First-principles data

La$_{3}$Fe$_{2}$N$_{3}$P$_{2}$ in I4/mmm, tetragonal by PET-OMat-S (machine-learned potential) -> lowest Γ-point phonon frequency excluding acoustic modes (imaginary reported as negative) 78.25 1/cm
ZrAuIn in P6$_{3}$/mmc, hexagonal by DFT-PBEsol -> lowest Γ-point phonon frequency excluding acoustic modes (imaginary reported as negative) 38.79 1/cm
NaAg$_{2}$AsO$_{4}$ in I$\bar{4}$2m, tetragonal by MACE-MPA-0 (machine-learned potential) -> lowest Γ-point phonon frequency excluding acoustic modes (imaginary reported as negative) 37.56 1/cm
MnAu$_{5}$Cu$_{6}$ in Immm, orthorhombic by SevenNet-0 (machine-learned potential) -> lowest Γ-point phonon frequency excluding acoustic modes (imaginary reported as negative) 57.44 1/cm
La$_{2}$Ni$_{2}$Ag in P4/mbm, tetragonal by SevenNet-0 (machine-learned potential) -> lowest Γ-point phonon frequency excluding acoustic modes (imaginary reported as negative) 48.86 1/cm
CdZn$_{3}$Se$_{2}$Te$_{2}$ in P3m1, trigonal by SevenNet-0 (machine-learned potential) -> lowest Γ-point phonon frequency excluding acoustic modes (imaginary reported as negative) 28.94 1/cm
Mg$_{2}$GaGe in P2$_{1}$/m, monoclinic by DFT-PBEsol -> lowest Γ-point phonon frequency excluding acoustic modes (imaginary reported as negative) 62.71 1/cm
Y3RhPd2InSn2 in Amm2 by SevenNet-0 (machine-learned potential) (remark: doubtful: it relaxed to a cell whose proportions differ from the given one's by over 8%) -> lowest Γ-point phonon frequency excluding acoustic modes (imaginary reported as negative) 53.29 1/cm
TiWCu in P4/nmm, tetragonal by PET-OMat-S (machine-learned potential) -> lowest Γ-point phonon frequency excluding acoustic modes (imaginary reported as negative) 106.1 1/cm
Cd$_{3}$Hg$_{2}$Se$_{2}$Te$_{3}$ in Cm, monoclinic by PET-MAD-S 1.6 (machine-learned potential) -> lowest Γ-point phonon frequency excluding acoustic modes (imaginary reported as negative) 15.99 1/cm
BaAs2Te2Se6 in P-1 by PET-OMat-S (machine-learned potential) -> lowest Γ-point phonon frequency excluding acoustic modes (imaginary reported as negative) 29.42 1/cm
MgLa$_{2}$NbO$_{6}$ in R$\bar{3}$, rhombohedral by DFT-PBEsol -> lowest Γ-point phonon frequency excluding acoustic modes (imaginary reported as negative) 41.29 1/cm